Simulation summary

SevenNet-l3i5 (machine-learned potential) gives Sr2AgAuO4 (space group C2/m) a lowest optical phonon at the zone centre (negative if imaginary) of 66.44 cm⁻¹.
r²SCAN gives SiO₂ (silicon dioxide) (space group P2₁/c, No. 14) (ε_biax = -2.25% in the (100) plane, all other strains zero) a lowest optical phonon at the zone centre (negative if imaginary) of 26.94 cm⁻¹.
SevenNet-l3i5+D3(BJ) (machine-learned potential) gives Zn₃SiO₂F₆ (space group P-3m1, No. 164) a lowest optical phonon at the zone centre (negative if imaginary) of -47.01 cm⁻¹.
PET-OMat-S (machine-learned potential) predicts that Ba₂In₇Sn (space group P-4m2, No. 115) has a lowest optical phonon at the zone centre (negative if imaginary) of 11.01 cm⁻¹.
MACE-MPA-0 (machine-learned potential) predicts that Nb₄Al₃Mo₂ (space group P-3m1, No. 164) has a lowest optical phonon at the zone centre (negative if imaginary) of 93.44 cm⁻¹.
HSE gives YTiPt6 (space group P4/mmm) a lowest optical phonon at the zone centre (negative if imaginary) of 84.36 cm⁻¹.
MACE-MPA-0 (machine-learned potential) predicts that Ti2Fe7 (space group Fmmm) has a lowest optical phonon at the zone centre (negative if imaginary) of 100.7 cm⁻¹.
SevenNet-0 (machine-learned potential) predicts that La2AuAgSi2 (space group P-6m2) has a lowest optical phonon at the zone centre (negative if imaginary) of 62.48 cm⁻¹.
GFN1-xTB (tight binding) gives Rh₈Cu (space group I4/mmm, No. 139) a lowest optical phonon at the zone centre (negative if imaginary) of 95.57 cm⁻¹.
HSE06+D3(BJ) predicts that C₁₀H₆N₄O₄ (space group Fmmm, No. 69) has a lowest optical phonon at the zone centre (negative if imaginary) of 84.20 cm⁻¹.
GGA-PBEsol predicts that Li3AgH4Se4 (space group P2) has a lowest optical phonon at the zone centre (negative if imaginary) of 44.51 cm⁻¹, a mean electronic relative permittivity of 4.358 and a long-wavelength refractive index (mean over directions) of 2.087.
LDA gives Al₃N₂As (space group I-4m2, No. 119) a lowest optical phonon at the zone centre (negative if imaginary) of 131.6 cm⁻¹.
PET-OMat-S (machine-learned potential) predicts that Mg₃Al₂P₄ (space group C2/c, No. 15) has a lowest optical phonon at the zone centre (negative if imaginary) of 70.51 cm⁻¹.
PET-MAD-S 1.6 (machine-learned potential) gives YHfGe (space group I4/mmm, No. 139) a lowest optical phonon at the zone centre (negative if imaginary) of 90.52 cm⁻¹.
GGA-PBEsol predicts that CoRhAs₂ (space group Pmn2₁, No. 31) has a lowest optical phonon at the zone centre (negative if imaginary) of 95.31 cm⁻¹.
GGA-PBEsol predicts that TaV₂Mo₃ (space group I4/mmm, No. 139) has a lowest optical phonon at the zone centre (negative if imaginary) of 74.14 cm⁻¹.